Calculations on the (11-20) surface of ZnMoN2 (P63mc) (4.3 Å film) with SG4 yield a conduction band minimum below the vacuum level of 4.51 eV.

Calculations on orthorhombic WP2 with SOGGA yield a mean density of states in a window of roughly ±0.4 eV centred on EF of 0.186 states/eV per atom.

With SevenNet-0 (machine-learned potential), we obtain for NiIn3 (P42/mnm) a lowest zone-centre optic mode frequency (negative when imaginary) of 15.75 cm^-1.

With DFT (PBEsol), we obtain for Sc3CoRh2Pt6 (C2/m) a mean density of states in a window of roughly ±0.4 eV centred on EF of 0.859 states/eV per atom, a spin polarisation near the Fermi level of -18.08 %, a modulus of rigidity (Hill average) of 109.0 GPa, a Hill Young's modulus EH of 279.3 GPa, a highest Γ-point phonon frequency of the simulation cell of 269.0 cm^-1 and a largest atomic spin magnetic moment of 1.480 Bohr magnetons.

With hybrid DFT (HSE06), we obtain for MgSnGe2O7 (C2) a calculated widest band gap in the vicinity of the Fermi level of 4.663 eV and a calculated gap between the highest occupied and lowest unoccupied levels of 4.663 eV.

With r2SCAN+rVV10, we obtain for a neutral Fr vacancy in Fr2AsCl5 (I4mm) (32-atom cell, from the pure elements) (remark: doubtful: it includes the strain energy of another functional's geometry) a defect formation enthalpy ΔHf of 5.34 eV.

Calculations on Li3TaO4 (Pmn21) with DFT (PBEsol) (remark: doubtful) yield a lattice constant c of 4.805 angstrom.

Calculations on the (100) surface of Ni3Fe (P4/nmm) (7.3 Å film) with PET-OMat-S (machine-learned potential) yield an E_surf of 2.45 J m-2.

With r2SCAN-L, we obtain for the (11-20) surface of Ag2Cu7 (R-3) (9.1 Å film) (remark: doubtful: it includes the strain energy of another functional's geometry) an E_surf of 1.23 J m-2.

With DFT (r2SCAN), we obtain for tantalum-site gold in 2H-TaSe2 (P63/mmc) (1-in-8 replacement) (remark: doubtful: the cells may differ in a second way, such as a distortion that only some of them made, so their differences needn't come from the stated change) a mean density of states in a window of roughly ±0.4 eV centred on EF of 0.400 states/eV per atom.

With DFT (r2SCAN), we obtain for Ca5Ir3S9O3 (P-62m) (remark: doubtful) a volume of 20.0 A^3/atom.

Calculations on the (010) surface of Pd3Ge (Pnma) (3.9 Å film) with DFT (r2SCAN) yield an average nearest-neighbour interatomic distance of 2.392 angstrom, a height difference between the highest and lowest nuclei in the film of 2.931 angstrom and a min. internuclear distance of 2.356 angstrom.

Calculations on neutral hydrogen in an interstitial position in PdZn8 (I4/mmm) (supercell size: 27 atoms, chemical potential limit: Zn-rich) with hybrid DFT (HSE06) (remark: doubtful: it includes the strain energy of another functional's geometry) yield a defect formation enthalpy ΔHf of 1.34 eV.

Calculations on Zr4RuRh3 (Amm2) with PET-OMAD-S (machine-learned potential) yield a modulus of rigidity (Hill average) of 54.11 GPa, a Hill Young's modulus EH of 146.6 GPa, a highest Γ-point phonon frequency of the simulation cell of 226.9 cm^-1, a VRH Poisson's ratio of 0.355, a polycrystalline longitudinal sound velocity of 5.107 km s⁻¹ and a polycrystalline transverse sound velocity of 2.423 km s⁻¹.

With HSE06+D3, we obtain for a two-dimensional structure of VOF2 (Imm2) (2-layer) an average nearest-neighbour interatomic distance of 1.780 angstrom, a vertical distance between the top and bottom atoms of 6.870 angstrom and a mean interlayer distance of 4.430 angstrom.

With optPBE-vdW, we obtain for a neutral zinc monovacancy (next to 4 Se) in CdZn3Se2Te2 (Pmm2) (32-atom supercell, elemental reference states) (remark: doubtful: it includes the strain energy of another functional's geometry) a defect formation enthalpy ΔHf of 2.54 eV.